First-principles data

1. ZrIrPtIn in I-4m2: r2SCAN mean interband ε2 from 800 to 2500 nm 32
2. Hf2TiZn3 in P4/mmm: r2SCAN mean interband ε2 from 800 to 2500 nm 32
3. NiIr₂ intermetallic in #164: r2SCAN mean interband ε2 from 800 to 2500 nm 89
4. scandium palladium silicide Sc₂Pd₂Si₃ in #63: r2SCAN mean interband ε2 from 800 to 2500 nm 26